Computed values

According to r2SCAN on HSE06 geometries, the F–F complex (F_O–F_O) in cubic yttrium oxide (Ia-3) (charge +1, spin 1/2, about C1 symmetry, nucleus: Y with 4 O at 2.19 to 2.30 Å and 2 F at 2.32 to 2.42 Å, with the most spin) (remark: hardly checked against measurements for such a metal; this charge is never the stable one; the orbital term is left out, and may be large; the isotropic part lacks core polarization) has an isotropic ⁸⁹Y hyperfine coupling a of -43.3 MHz and an axial ⁸⁹Y hyperfine coupling b (A∥ = a + 2b) of -4.59 MHz.